TaTiCo<sub>5</sub>Ru in Pmm2 was studied in r²SCAN (remark: doubtful: the cell and its end members may not have kept one structure), where its alloy formation enthalpy from the Pmm2 parent compounds TaTiCo<sub>6</sub> and TaTiRu<sub>6</sub> equals 113.7 meV/atom.